DFT results

Crystal; Space group; Theory; Volume [Å³/atom]
Pd₇Au₃In; P1; DFT-r2SCAN; 16.0